DFT results

Formula, Space group, System, Method, Density of states within about 0.4 eV of the Fermi energy [states/eV per atom]
Pd5Sn, Cmmm, -, DFT-PBEsol, 0.755
CuGeAsTe, R3m, "Sn incorporated on the As sublattice (Sn_As), 1 in 7", hybrid DFT (HSE06), 0.180